First-principles data

harmonic transition-state theory on optB88-vdW//rev-vdW-DF2 gives the reaction HCOOH* → HCO* + OH* on Ir(211) precovered with 1.6 (MeCp) per nm² (lateral cell area: 1.82 nm²) (remark: the same calculation in rev-vdW-DF2 missed its lab check on clean surfaces' barriers; any barrier to entering the layer is left out) a log10 of the reaction probability per collision from the gas (300 °C, if the layer doesn't block it) of 0.0.